DFT results

Crystal	Space group	Method	Remark	Maximum zone-center phonon frequency (no LO-TO splitting) [cm^-1]
tetragonal LaZn₂GaAs	P4/nmm	PET-OMat-S (machine-learned potential)	without LO-TO splitting	229